| Compound | Symmetry | Functional | EFG V_zz (K) [×10²¹ V/m²] | η of the EFG at K | Absolute value of the nuclear quadrupole coupling constant of potassium [MHz] | Highest nuclear quadrupole resonance frequency of potassium [MHz] | EFG V_zz (Sb) [×10²¹ V/m²] | η of the EFG at Sb |
|---|---|---|---|---|---|---|---|---|
| K3SbSe3S | R3c | r²SCAN+rVV10 | -2.14 | 0.18 | 3.12 | 1.57 | -1.93 | 0.00 |